At the r²SCAN level, CrB-type ScSi(010) (remark: on (010), O next to Sc, H to Sc and Si) shows a r2SCAN activation energy for dissociation of adsorbed H2O of 0.55 eV, a r2SCAN transition-state energy for H2O dissociation of -0.26 eV and a dissociative chemisorption energy of H2O with fragments on neighbouring sites at the r²SCAN level of -1.38 eV.
According to r²SCAN, the (001) surface of Hf11Au6N6 (Pmmn) (remark: on (001), next to Au) has a r2SCAN activation energy for dissociation of adsorbed H2O of 1.56 eV, an Ea(H2O(g) dissociative adsorption, r2SCAN) of 1.19 eV, a dissociative chemisorption energy of H2O with fragments on neighbouring sites at the r²SCAN level of 0.63 eV and a r2SCAN transition-state energy for H2O dissociation of 1.19 eV.
At the r²SCAN level, the (0001) surface of Ta3Au2C2 (R-3m) (remark: on the first side of (0001), next to Au) shows a r2SCAN activation energy for dissociation of adsorbed H2O of 1.55 eV, an Ea(H2O(g) dissociative adsorption, r2SCAN) of 1.28 eV, a dissociative chemisorption energy of H2O with fragments on neighbouring sites at the r²SCAN level of 0.75 eV and a r2SCAN transition-state energy for H2O dissociation of 1.28 eV.
At the r²SCAN level, L12 Mn3Ir(111) (remark: on (111), O next to Mn, H to Ir) shows a r2SCAN activation energy for dissociation of adsorbed H2O of 0.44 eV, a r2SCAN transition-state energy for H2O dissociation of -0.02 eV and a dissociative chemisorption energy of H2O with fragments on neighbouring sites at the r²SCAN level of -1.83 eV.
At the r²SCAN level, 312 MAX phase Hf3SnC2(0001) (remark: on the Hf side of (0001), next to Hf) shows a r2SCAN activation energy for dissociation of adsorbed H2O of 0.19 eV, a r2SCAN transition-state energy for H2O dissociation of -0.64 eV and a dissociative chemisorption energy of H2O with fragments on neighbouring sites at the r²SCAN level of -4.58 eV.
According to r²SCAN, the (001) surface of Hf5BN4 (I4/m) (remark: on (001), O next to Hf, H to B and Hf) has a r2SCAN activation energy for dissociation of adsorbed H2O of 0.21 eV, a dissociative chemisorption energy of H2O with fragments on neighbouring sites at the r²SCAN level of -1.85 eV and a r2SCAN transition-state energy for H2O dissociation of -0.62 eV.
According to r²SCAN, the (01-18) surface of Zr4C3N (R-3m) (remark: on (01−18), O next to Zr, H to C and Zr) has a r2SCAN activation energy for dissociation of adsorbed H2O of 0.23 eV and a r2SCAN transition-state energy for H2O dissociation of -0.53 eV.
At the r²SCAN level, GaVO2(0001) (R-3m, rhombohedral) (remark: on (0001), next to Ga) shows a r2SCAN activation energy for dissociation of adsorbed H2O of 0.77 eV, an Ea(H2O(g) dissociative adsorption, r2SCAN) of 0.34 eV, a dissociative chemisorption energy of H2O with fragments on neighbouring sites at the r²SCAN level of -0.86 eV and a r2SCAN transition-state energy for H2O dissociation of 0.34 eV.